{"compound": "Nb₄Mo₃Ni₂", "space_group": "P-3m1", "system": "[1-100] axis strained uniaxially by -1.5%", "method": "r2SCAN+SOC", "DOS within ~0.2 eV of EF [states/eV per atom]": 1.025}
{"compound": "RuPdP", "space_group": "F-43m", "method": "HSE06", "DOS within ~0.2 eV of EF [states/eV per atom]": 0.295, "Fermi-surface average of vF [10⁵ m/s]": 9.447, "VRH shear modulus G [GPa]": 89.95, "E_VRH [GPa]": 240.0, "elastic stiffness c11 [GPa]": 492.3, "elastic stiffness c12 [GPa]": 115.0}
{"compound": "HfZr₂Ag", "space_group": "P4/mmm", "system": "biaxial ε∥ = -2%, (110) plane", "method": "GGA-PBEsol", "DOS within ~0.2 eV of EF [states/eV per atom]": 0.776, "Fermi-surface average of vF [10⁵ m/s]": 3.035, "energy relative to the unstrained structure [meV per atom]": 7.778, "avg. in-plane stress (+ = tension) [GPa]": -3.039}
{"compound": "YCo2Si2", "space_group": "I4/mmm", "method": "HSE12s", "DOS within ~0.2 eV of EF [states/eV per atom]": 0.208}
{"compound": "Nb2NiPt", "space_group": "P2/m", "system": "+0.75% biaxial strain in the (001) plane", "method": "LDA", "DOS within ~0.2 eV of EF [states/eV per atom]": 0.984}
{"compound": "NbMnNiAl", "space_group": "F-43m", "method": "r2SCAN+rVV10", "DOS within ~0.2 eV of EF [states/eV per atom]": 0.762, "Fermi-surface average of vF [10⁵ m/s]": 2.879}
{"compound": "ordered MnIn₀.₅Ga₀.₅", "space_group": "P4/mmm", "method": "TM", "DOS within ~0.2 eV of EF [states/eV per atom]": 0.477, "Fermi-surface average of vF [10⁵ m/s]": 5.238, "DOS spin polarization near EF [%]": -31.27, "largest local spin magnetic moment μ_spin [Bohr magnetons]": 2.756}
{"compound": "Mg₂NiGaO₆", "space_group": "R3", "method": "optB86b-vdW", "remark": "doubtful: the average over energy may be far from the value at the Fermi level itself, and can even change the other way", "DOS within ~0.2 eV of EF [states/eV per atom]": 0.569, "DOS spin polarization near EF [%]": -74.46}
{"compound": "ordered In₀.₅Ga₀.₅As", "space_group": "R-3m", "system": "biaxial ε∥ = +0.75%, (11-20) plane", "method": "GGA-PBEsol", "DOS within ~0.2 eV of EF [states/eV per atom]": 0.539, "Fermi-surface average of vF [10⁵ m/s]": 7.868}
{"compound": "Ta5Ni", "space_group": "C2/m", "method": "r²SCAN", "DOS within ~0.2 eV of EF [states/eV per atom]": 0.835, "total energy with respect to the P4/mmm structure [meV per atom]": -1.96}
{"compound": "UMn₂Ge₂", "space_group": "I4/mmm", "system": "biaxial ε∥ = +2.4%, (001) plane", "method": "GGA-PBEsol", "DOS within ~0.2 eV of EF [states/eV per atom]": 1.829, "DOS spin polarization near EF [%]": 56.96, "largest local spin magnetic moment μ_spin [Bohr magnetons]": 1.769, "energy relative to the unstrained structure [meV per atom]": 13.37, "avg. in-plane stress (+ = tension) [GPa]": 5.220}
{"compound": "P2Te3", "space_group": "C2/m", "method": "rev-vdW-DF2", "remark": "doubtful: it relaxed to a cell whose proportions differ from the given one's by over 8%", "DOS within ~0.2 eV of EF [states/eV per atom]": 0.109, "VRH shear modulus G [GPa]": 22.19, "E_VRH [GPa]": 55.19, "elastic stiffness c11 [GPa]": 86.57, "elastic stiffness c12 [GPa]": 23.27, "elastic stiffness c13 [GPa]": 17.04}
{"compound": "MgInB₄", "space_group": "P6/mmm", "method": "r²SCAN", "DOS within ~0.2 eV of EF [states/eV per atom]": 0.151}
{"compound": "Pb2HfNbSe6", "space_group": "P4/mmm", "method": "SOGGA", "DOS within ~0.2 eV of EF [states/eV per atom]": 0.464}
{"compound": "Ga₄N₂PAs", "space_group": "Cm", "method": "TASK", "DOS within ~0.2 eV of EF [states/eV per atom]": 0.065}
{"compound": "CoAl₇", "space_group": "Fm-3m", "method": "r2SCAN+rVV10", "DOS within ~0.2 eV of EF [states/eV per atom]": 0.469}
{"compound": "AgInGa₅", "space_group": "P4/mmm", "method": "HSEsol+SOC", "DOS within ~0.2 eV of EF [states/eV per atom]": 0.252}
{"compound": "TlGaSTe", "space_group": "P3m1", "method": "LDA", "DOS within ~0.2 eV of EF [states/eV per atom]": 0.111}
{"compound": "Nb₂Fe₃Ni", "space_group": "R-3m", "system": "↑↑ spin arrangement", "method": "r²SCAN", "DOS within ~0.2 eV of EF [states/eV per atom]": 1.047, "DOS spin polarization near EF [%]": -7.80, "largest local spin magnetic moment μ_spin [Bohr magnetons]": 1.983}
{"compound": "Hf₂RhHg₃", "space_group": "P4mm", "method": "MS2", "DOS within ~0.2 eV of EF [states/eV per atom]": 0.568}
{"compound": "AgPd₂Sn₄", "space_group": "R-3m", "system": "at the lattice parameters of AgCu₂Sn₄", "method": "LDA", "remark": "doubtful", "DOS within ~0.2 eV of EF [states/eV per atom]": 0.329}
{"compound": "Mo₂WGe₂", "space_group": "P4/mbm", "method": "LDA (VWN)", "DOS within ~0.2 eV of EF [states/eV per atom]": 0.790}
{"compound": "Ta₅Ru", "space_group": "Cmmm", "system": "strained +1.5% in shear between [010] and [100]", "method": "revTPSS", "DOS within ~0.2 eV of EF [states/eV per atom]": 0.763}
{"compound": "SrY4Se5", "space_group": "R-3m", "system": "+2.25% shear strain between [0001] and [1-100]", "method": "MVS", "DOS within ~0.2 eV of EF [states/eV per atom]": 0.369}
{"compound": "Mg₂ZnAl", "space_group": "P4mm", "method": "r²SCAN", "DOS within ~0.2 eV of EF [states/eV per atom]": 0.364, "Fermi-surface average of vF [10⁵ m/s]": 9.068, "total energy with respect to the P63/mmc structure [meV per atom]": -17.66}
{"compound": "Ag₃CuRu₂", "space_group": "Amm2", "system": "biaxial ε∥ = +0.75%, (001) plane", "method": "r²SCAN", "DOS within ~0.2 eV of EF [states/eV per atom]": 0.644, "DOS spin polarization near EF [%]": -51.14, "largest local spin magnetic moment μ_spin [Bohr magnetons]": 1.870, "energy relative to the unstrained structure [meV per atom]": 1.192, "avg. in-plane stress (+ = tension) [GPa]": 1.757}
{"compound": "Zr₃NO", "space_group": "R-3", "method": "GGA-PBEsol", "DOS within ~0.2 eV of EF [states/eV per atom]": 0.492}
{"compound": "Nb₅Ni", "space_group": "Cmmm", "method": "r²SCAN", "DOS within ~0.2 eV of EF [states/eV per atom]": 0.952}
{"compound": "ordered Sn₀.₆₂₅Si₀.₃₇₅", "space_group": "P-4m2", "method": "GGA-PBEsol", "DOS within ~0.2 eV of EF [states/eV per atom]": 0.148}
{"compound": "NaZn₄As₃", "space_group": "R-3m", "system": "[11-20] axis strained uniaxially by +1.6%", "method": "rMS-RPBEl", "DOS within ~0.2 eV of EF [states/eV per atom]": 0.033}
{"compound": "MoP", "space_group": "P6₃/mmc", "method": "LDA", "DOS within ~0.2 eV of EF [states/eV per atom]": 0.412, "Fermi-surface average of vF [10⁵ m/s]": 6.091}
{"compound": "Sb₂AsS₂", "space_group": "C2/m", "method": "rev-vdW-DF2", "DOS within ~0.2 eV of EF [states/eV per atom]": 0.019}